PBEsol on HSE06 geometries gives Li on Mg's site next to Sc on Mg's site in MgO (Fm-3m) (charge +1, spin 1/2, about Cs symmetry) (remark: HSE06, which gave the structure, may spread the hole too far) a total spin population on the Li atoms of 0.00 electrons, a total spin population on the Mg atoms of -0.02 electrons, a total spin population on the O atoms of 1.02 electrons and a total spin population on the Sc atoms of 0.00 electrons.